Simulation summary

DFT (r2SCAN) predicts that a (110) slab of ordered Hf₀.₅Ti₀.₅Se₂ [#74] (slab thickness = 5.2 Å) has an ionization energy of 5.84 eV.
HSEsol predicts that the (010) surface of CdZnO2 [Pna21] (3.4 Å film) has an ionization energy of 7.12 eV.
hybrid DFT (HSE06) predicts that a (010) slab of BeHgS₂ (beryllium mercury sulfide) [#31] (slab thickness = 7.6 Å) has an ionization energy of 5.96 eV.
DFT (r2SCAN) gives a (010) slab of Cu₃O₂F₂ [#14] (slab thickness = 9.0 Å) an ionization energy of 5.93 eV.
HISS gives a (001) slab of Sr₂SnS₃ (strontium tin sulfide) [#15] (slab thickness = 11.9 Å) an ionization energy of 4.01 eV.
hybrid DFT (HSE06) gives a thin film exposing the (112̄0) face of Gd₂O₃ (gadolinia) (thickness of about 7 Å, with substitution of the outermost Gd by Ga) an ionization energy of 7.48 eV.
DFT (r2SCAN) gives a (001) slab of KTlCl₄ (potassium thallium chloride) [#88] (slab thickness = 11.3 Å) an ionization energy of 8.03 eV.
hybrid DFT (HSE06) gives Sb substituting for Se in a sheet of Sn2S3Se (1 in 6) (remark: doubtful) an ionization energy of 6.54 eV.
DFT (PBEsol) predicts that a thin film exposing the (112̄0) face of Y₂CF₂ (slab thickness of about 7 Å, surface indexed in the ordered cell) has an ionization energy of 3.04 eV.
DFT (r2SCAN) predicts that a thin film exposing the (101̄1) face of Na₂Li₂PbSb₂ (sodium lithium lead antimonide) (slab thickness of about 8 Å, surface indexed in the ordered cell) has an ionization energy of 3.89 eV.
HISS gives a (001) slab of ordered In₀.₅Ga₀.₅S [#15] (slab thickness = 11.9 Å) an ionization energy of 5.52 eV.
rVV10 gives an ultrathin sheet of HfP₂O₆F₂ [#164] (layer count 2) an ionization energy of 8.10 eV.